Simulation summary

Crystal; Symmetry; Case; Theory; Remark; Result; observed
AlIn2PSb2; Cm, monoclinic; -; PBEsol; -; formation energy from the elements -0.15 eV atom⁻¹; -
InAlSc3N5; Cmcm, orthorhombic; -; revPBE; doubtful: it includes the strain energy of another functional's geometry; ΔE_mix vs. I4/mmm Sc3In2N5 and I4/mmm Sc3Al2N5 11.62 meV atom⁻¹; -
AgKBr2; P-3m1, trigonal; (10-10) facet, film thickness 11.0 Å; PBE+D3; -; VBM depth below vacuum 5.42 eV; -
Al3GaO6; Cm; neutral O vacancy (site 2 of 6), 40-atom cell; r2SCAN; -; "average outward breathing displacement of the defect's nearest neighbours -0.058 angstrom; largest host-atom relaxation distance 0.145 angstrom"; -
ZrHfP2Cl2; Pm, monoclinic; 2D sheet, layer number N = 1; PBE; doubtful: it includes the strain energy of another functional's geometry; formation energy from the elements -1.18 eV atom⁻¹; -
YNaF4; R-3m, rhombohedral; (11-20) facet, film thickness 3.8 Å; HSEsol; -; electron affinity (EA) 1.18 eV; -
InGaS3; C2/m; (001) surface, 7.0 Å film; PBEsol; doubtful: a label or description may not fit the structure that was computed; VBM depth below vacuum 5.75 eV; -
BiAl3AsSb; P3m1, trigonal; (11-20) facet, film thickness 8.6 Å; LDA; doubtful: it includes the strain energy of another functional's geometry; specific surface energy 0.60 J/m^2; -
Sn2TiZrS8; -; 2D sheet; LAK; doubtful: it includes the strain energy of another functional's geometry; ΔE_mix vs. isostructural 2D TiSnS4 and 2D ZrSnS4 4.216 meV atom⁻¹; -
Pb2SnSe3; I4/mmm; (100) surface, 8.6 Å film; LDA (VWN); doubtful: it includes the strain energy of another functional's geometry; specific surface energy 0.39 J/m^2; -
Pb5S3Se2; R-3m, rhombohedral; (11-20) facet, film thickness 4.2 Å; PBEsol; -; calculated E_g (direct) 1.661 eV; -
Sn4SSe7; Pm, monoclinic; -; PBE+D3(BJ); -; average electron effective mass 0.28 m₀; -
rutile WO2; -; (100) facet, film thickness 12.4 Å; BLYP; -; work function 5.65 eV; WO2 (P21/c): work function = 4.95 eV
In2TeSe; R3m, rhombohedral; -; r2SCAN+D3(BJ); without LO-TO splitting; highest Γ-point phonon frequency 214 cm^-1; -
Zn5MgO6; P3m1, trigonal; neutral O vacancy (VO) (site 2 of 6), 36-atom supercell, referenced to the pure elements; PW91; -; E_form 4.12 eV; -
CoCu2; -; (0001) film, about 13 Å thick ({111} on the underlying cubic axes), with Mg for the outermost Cu; LDA; -; work function 4.38 eV; -